DFT results

At the PET-OMat-S (machine-learned potential) level, monoclinic ordered In$_{0.25}$Ga$_{0.25}$Al$_{0.5}$Sb$_{0.75}$As$_{0.25}$ (space group Cm) shows a min. optical phonon freq. at Γ (imag. as negative) of 55.84 cm^-1. At the GGA-PBEsol level, rhombohedral ordered AlP$_{0.5}$Sb$_{0.5}$ (space group R3m) (at 4 GPa) (remark: doubtful: two programs disagree under PBEsol) shows an average κ$_L$ at 300 K of 25.29 W m-1 K-1, a lattice thermal conductivity κ$_L$ along c at 300 K of 20.93 W m-1 K-1 and an isotopically pure lattice thermal conductivity κ$_{pure}$ at 300 K, averaged over x, y and z of 25.57 W m-1 K-1. At the GGA-PBEsol level, triclinic LaTeO$_3$F (space group P$\bar{1}$) shows a V/N of 19.3 A^3/atom. According to GGA-PBEsol, Mg2ZnO3 (space group Cmcm) (remark: without LO-TO splitting) has an ω$_{max}$(Γ) of 538 cm^-1. According to PBEsol+DMFT, orthorhombic Mn$_2$RhB$_2$ (space group Cmmm) (+1.5% shear strain between [010] and [001]) has a maximum long-time d-shell magnetic moment in the paramagnetic phase of 2.369 μB and a largest instantaneous d-shell magnetic moment of 2.884 μB. At the v2-sregTM level, Ga3Al2N4P (space group R3m) (+0.5% biaxial strain in the (10-10) plane) shows a density of states within about 0.2 eV of the Fermi energy of 0.070 states/eV per atom. According to GW (G0W0@r²SCAN), trigonal Sr$_3$Ga$_3$Ge$_2$SbO$_{14}$ (space group P321) (+1.5% biaxial strain in the (0001) plane) has a calculated direct band gap of 5.598 eV. At the r²SCAN level, tetragonal Sr$_2$As (space group I4/mmm) shows a highest Γ-point phonon frequency of the simulation cell of 171.8 cm^-1. According to HISS, VOBr (space group Pmmn) has a magnetization M of 0.67 μB per atom. According to GGA-PBEsol, CsRbH2I4 (space group I422) (remark: doubtful) has an electron effective mass m* of 0.74 m_e. At the r²SCAN level, orthorhombic VSi$_2$ (space group Fddd) (-1% biaxial strain in the (100) plane) (remark: without LO-TO splitting) shows an ω$_{max}$(Γ) of 497 cm^-1. At the GGA-PBEsol level, orthorhombic LuRhPtAu (space group Pmmm) shows a speed of sound (shear waves, polycrystal) of 2.214 km/s and a Θ$_D$ (elastic) of 289.4 K.